Computed values

Compound, Symmetry, System, Method, Remark, Result
ordered Hf0.5Zr0.5O2, No. 7, "pair made of a nitrogen-on-oxygen substitution and an aluminum-on-hafnium substitution, chemically ordered alloy, most stable configuration at every charge state", DFT-HSE06, the pair may not be bound; it may have changed its form; not checked against measurements, "change in formation energy at +2% biaxial strain in the (001) plane (charge -2, Fermi level at the valence band top) -22 meV"
"SiCl/NiSi(010) adlayer (Ni/Si-terminated substrate, axes b < a < c)", -, slab cell with a surface area of 1.16 nm², RPBE//rev-vdW-DF2, not checked against measurements; the surface itself rearranges, "mean formation energy per adsorbate (10.4 per nm², against SiH4(g), HCl(g) and H2(g)) -0.59 eV"
VSi2, P6222, Si on V's site paired with one V vacancy, PBEsol + transition-state theory with r2SCAN vibrations, the same calculation in r2SCAN missed its lab check on diffusion in compounds; a lower path may exist, log10 of the defect's own diffusion coefficient in cm²/s at 300 °C (along c) -40.5
amorphous Al2O3 surface with 7.2 OH nm⁻², -, "etch step *Al + *OH + HF(g) + H2O(g) → *Al-F + H2O(g) + H2O(g) (HF turning OH into H2O, with H2O as the proton's relay), 1.11 nm² slab cell", r2SCAN+rVV10, "not checked against measurements; a better way to the gas may need less; one patch of a glass that a learned potential made; the surface is metastable, as it has a lower form", desorption energy of both gaseous products 1.15 eV
rock-salt ScS, -, geometry optimized at the r²SCAN level, DFT-HSE06, -, mean Fermi velocity 9.33 ×10⁵ m/s
outward diffusion of O at the stepped Ir(211) surface, -, "the most weakly bound atom of an adsorbed layer of 9.6 O atoms/nm² (7 per cell), with the others left on the surface, from its most stable site up to 2.15 Å deep to that on the surface", rev-vdW-DF2, "not checked against measurements; metastable, as a structure with another adatom moved lies lower; rough, as the saddle is mainly a motion of other atoms; the saddle leads to a state with another adatom moved", zero-point correction to the barrier -0.04 eV; rate prefactor (300 °C) 9.3e+12 s⁻¹
low-density non-crystalline InGaZnO4 (mass density 5.53 g/cm³), -, "Zn atom (bonded to 4 O at 1.87 to 2.10 Å), no defects, quench #1", DFT-r2SCAN, "such values missed their lab check; a learned potential made the glass; the sign means little, as η is near 1", quadrupole coupling C_Q of ⁶⁷Zn 26.7 MHz; field-gradient asymmetry η 0.93
"Ar–I pair (neutral atoms, isolated)", -, "lowest potential curve found, separated-atom asymptote set to zero", scalar-relativistic MP2, not checked against measurements, interaction energy (1.5 Å apart) 28.97 eV; interaction energy (1.6 Å apart) 20.66 eV; interaction energy (1.8 Å apart) 10.84 eV; interaction energy (2 Å apart) 5.634 eV; interaction energy (2.2 Å apart) 2.876 eV; interaction energy (2.4 Å apart) 1.435 eV
gaseous GaCl2(OH), -, name: dichloro(hydroxo)gallium, r2SCAN-D4//ωB97X-D3(BJ), not checked against measurements, vertical ionization energy 11.18 eV; adiabatic ionization energy 10.89 eV; vertical electron affinity 0.33 eV; adiabatic electron affinity 1.62 eV; anion vertical detachment energy 2.92 eV
Mo, No. 229, "lattice vacancy, larger 250-site supercell", RPBE, "the same calculation in r2SCAN missed its lab check on diffusion in compounds, but not in pure metals", formation energy 2.76 eV
Al–Cl bond cleavage in Al(CH3CH(CH2)CH3)Cl2* yielding Al(CH3CH(CH2)CH3)Cl* and Cl* on the Al/Ni termination of NiAl(110), -, -, harmonic transition-state theory on r2SCAN+rVV10//rev-vdW-DF2, the same calculation in rev-vdW-DF2 missed its lab check on barriers, "log10 of the forward rate constant in s⁻¹ (200 °C) 8.6; log10 of the forward rate constant in s⁻¹ (300 °C) 9.4; log10 of the forward rate constant in s⁻¹ (400 °C) 9.9; log10 of the backward rate constant in s⁻¹ (300 °C, per site at unit coverages) 11.0; log10 of the reaction probability per collision from the gas (300 °C) 0.0"
the gas-phase reaction LaCl2(OSiMe3) → LaCl2 + OSiMe3, -, -, PBE0-D3(BJ), not checked against measurements, bond dissociation enthalpy at 298 K 543.8 kJ/mol; reaction entropy at 298 K and 1 bar 167 J/(mol K)
an adatom of Ni on free-standing monolayer 1T-SnS2, -, -, DFT-HSE06, a charge is only barely stable, most stable charge with Fermi level in mid gap 1 e; highest stable charge 2 e; lowest stable charge 0.00 e
fully strained (unrelaxed in-plane) epitaxial Co layer on Al(110), -, -, rev-vdW-DF2, "the same calculation in r2SCAN+rVV10 missed its lab check on wetting; two layers have merged into one denser, buckled layer; includes a change of the substrate itself; a form with a torn or sheared substrate is lower", "energy per atom to add monolayer 3 from the unstrained bulk metal -0.33 eV; energy to add 3 monolayers together from the unstrained bulk metal, per cell with one atom in each 0.67 eV"
Me2NNH2 adsorbed on α-cristobalite SiO2(101) with 4.9 single silanols per nm², -, "coverage 0.61 per nm², intact", RPBE-D3//r2SCAN+rVV10, the same calculation in r2SCAN+rVV10 missed its lab check, adsorption energy (negative if bound) -0.92 eV
SiCl2(CH3)2* → SiCl(CH3)2* + Cl* on Cu(111), -, -, RPBE//rev-vdW-DF2, "the reactant is unbound in this method, so this means little", activation barrier from the adsorbed reactant 1.35 eV
La2NiGa10, I4/mmm, r2SCAN structure, LAK, -, "product ρλ of resistivity and mean free path (constant mean free path, along a) 24.3 ×10⁻¹⁶ Ω m²; product ρλ of resistivity and mean free path (constant mean free path, along c) 72.6 ×10⁻¹⁶ Ω m²; product ρλ of resistivity and mean free path (constant mean free path, from the conductivity's mean over directions) 31.2 ×10⁻¹⁶ Ω m²"
Si–O bond cleavage by aqueous H2PO4⁻ in the low-k organosilicate cluster model Si(OSiH3)2(CH3)-OSiH3, -, "3 extra explicit H2O, [etchant] = 1 M, associative pathway", ωB97M-V/SMD//B3LYP-D4, this method missed its lab check; the change with temperature is unreliable, "Gibbs energy barrier at 80 °C (largest rise from the reactants or any minimum reached first) 88.0 kJ/mol; log10 of the Eyring rate per bond in s⁻¹ (80 °C, 1 mol/L of etchant) -0.2; Gibbs energy barrier at 160 °C (largest rise from the reactants or any minimum reached first) 105.2 kJ/mol; log10 of the Eyring rate per bond in s⁻¹ (160 °C, 1 mol/L of etchant) 0.3"
gaseous CuCl(NH2)⁺, -, "singlet, rearranged, cation of: amidochlorocopper", ωB97X-D3(BJ), -, Cu-Cl distance 2.998 Å; Cu-N distance 1.971 Å
"AlN(0001), with NH2 on three in four of the top Al atoms and NH3 on the rest", -, "F atom (in CHF2; bonded to C; accepting 2 H bonds from N; one of 2 alike) of reacted CF2 (turned into CHF2 (with H from the slab, on N)), coverage 1.00 per nm²", PBEsol ΔSCF on r2SCAN+rVV10 geometries, not checked against measurements; the slab has an unscreened polarization field; other products may be lower, core-level F 1s binding-energy shift (relative to F bonded to C in gaseous CF2) -5.17 eV
MoO2Cl2 on an otherwise clean Rh(111) surface, -, "coverage 1.01 per nm², reacted: split into MoO2Cl (on Rh) and Cl (on Rh), 1 Mo-Cl bond opened", rev-vdW-DF2, the same calculation in r2SCAN+rVV10 missed its lab check; other products may be lower, reactive adsorption energy from the gas (negative if exothermic) -2.72 eV
formation of [Ce(SO4)2(OH)(H2O)3]⁻ from aqueous [Ce(SO4)2(H2O)5] with release of H2O and H⁺, -, "ligand, in any protonation state: sulfate", PBE0-D3(BJ)/SMD//B3LYP-D4 with no outer waters and a literature proton hydration energy, the same calculation in ωB97M-V/SMD missed its lab check; the method's mean absolute error on like measurements is 4.1 log units, pKa at 25 °C -1.0
Zr vacancy on Al-terminated D023 Al3Zr(101), -, "unreconstructed surface, lowest-energy termination", DFT-PBEsol, the same calculation in r2SCAN missed its lab check on pure metals' adatoms, "migration barrier (along [010]) 2.08 eV; activation energy of diffusion, formation plus migration (along [010], stoichiometric crystal at 300 °C) 2.67 eV; migration barrier counted from the lowest metastable state on its path (along [010]) 1.73 eV"
HF2⁻ attack in water that opens the Si(OH)2O(SiH2O)2 ring (a cluster mimicking strained SiO2) at the Si–O bond of Si(OH)2-O, -, "3 extra explicit H2O, [etchant] = 1 M, associative pathway", ωB97M-V/SMD//B3LYP-D4, this method missed its lab check, "Gibbs energy of the reactant complex relative to the separated reactants (25 °C) 14.4 kJ/mol; Gibbs energy of the first transition state relative to the separated reactants (Si-F forms, 25 °C) 38.4 kJ/mol; Gibbs energy of the intermediate relative to the separated reactants (adduct, 25 °C) 28.0 kJ/mol; Gibbs energy of the second transition state relative to the separated reactants (Si-O breaks and H transfer, 25 °C) 32.3 kJ/mol; Gibbs energy of the product complex relative to the separated reactants (25 °C) -5.5 kJ/mol"